(101) Mg4NiCu surface in P4/mcc, 6.0 Å film | DFT-HSE06 | density of states N(E) averaged over approximately EF ± 0.2 eV: 0.398 states/eV per atom
TiRuRhZn, slab model of the (110) surface, about 9 Å thick, with Ir for the outermost Rh | DFT-PBEsol | density of states N(E) averaged over approximately EF ± 0.2 eV: 0.734 states/eV per atom
Ti8AlC4 in C2/m, neutral Al-on-C antisite, 26-atom cell, from the pure elements | PET-OMAD-S (machine-learned potential) | formation energy E_f: 5.29 eV
GdMnO3 in Pnma, (001) surface, 10.6 Å film | DFT-PBEsol (remark: not the ground state) | mean NN distance: 1.994 Å | height difference between the highest and lowest nuclei in the film: 9.593 Å | minimum interatomic distance: 1.873 Å
HfWO4 in I41md | MS-PBEl | computed electronic band gap: 0.00 eV
SbAuF6 in Immm | DFT-HSE06 | computed electronic band gap: 1.25 eV
K2Fe2AlGaH12 in C2 | DFT-HSE06 | computed electronic band gap: 3.53 eV
Ag2BiO4 in I41/a | DFT (LDA) | density of states N(E) averaged over approximately EF ± 0.4 eV: 0.488 states/eV per atom
(10-10) Mg2RhAl3 surface in P6_3/mmc, 13.6 Å film | vdW-DF-cx | density of states N(E) averaged over approximately EF ± 0.2 eV: 0.415 states/eV per atom
NaInTiF6 in P312, Cl substituting for F, 1 in 18 | DFT-r2SCAN | computed largest energy gap near the Fermi level: 2.208 eV | computed energy of the lowest unoccupied state relative to the highest occupied state: 2.208 eV
AgCdGaTeSe2 in Cc | DFT-r2SCAN | average volume per atom: 28.1 Å^3/atom
Ba6Mg6AsP5H6 in P31m | DFT-HSE06 | formation enthalpy: -0.91 eV per atom
SrYAl4 in F-43m, neutral strontium vacancy, 24-atom cell | MS1 | density of states N(E) averaged over approximately EF ± 0.4 eV: 0.488 states/eV per atom
ordered CdSe0.4Te0.6 in Cm, antimony substituting for selenium, 1 in 6 | DFT-HSE06 (remark: doubtful: it includes the strain energy of another functional's geometry) | ΔE_sub: 2.37 eV
WPd12 in Im-3 | BLYP | density of states N(E) averaged over approximately EF ± 0.4 eV: 1.139 states/eV per atom
Sr2ZnPBi in Cmc21 | SevenNet-l3i5 (machine-learned potential) | average volume per atom: 29.4 Å^3/atom
TiNbRu2 in P4/mmm, (110) surface, 10.8 Å film | DFT-PBEsol | γ_surf: 2.56 J m⁻²
(100) Ti3Co surface in Imm2, 4.3 Å film | DFT-PBEsol | net magnetic moment μ: 0.10 Bohr magnetons per atom
YSc3Te8 in C2 | DFT-r2SCAN | formation enthalpy: -1.19 eV per atom
Sc4Au3In in R-3m | DFT-PBEsol | density of states N(E) averaged over approximately EF ± 0.2 eV: 0.814 states/eV per atom | isotropic shear modulus μ (Hill approximation): 34.40 GPa | E_Hill: 93.00 GPa | elastic constant C11: 161.4 GPa | elastic constant C12: 87.75 GPa | elastic constant C13: 66.98 GPa
InGa3N2As2 in R3m | PET-MAD-S 1.6 (machine-learned potential) | isotropic shear modulus μ (Hill approximation): 35.62 GPa | E_Hill: 93.98 GPa | elastic constant C11: 114.7 GPa | elastic constant C12: 56.83 GPa | elastic constant C13: 65.16 GPa | elastic constant C33: 206.4 GPa
Sr2Au6AgZn in C2/m, neutral interstitial zinc, 30-atom cell | DFT-PBEsol | density of states N(E) averaged over approximately EF ± 0.4 eV: 0.346 states/eV per atom
(010) cesium metavanadate surface in Pbcm, 6.1 Å film | DFT-HSE06 | computed smallest direct gap: 4.669 eV
In3BiSe in P21/m, (001) surface, 9.6 Å film | HISS+SOC (remark: doubtful: it includes the strain energy of another functional's geometry) | γ_surf: 0.40 J m⁻²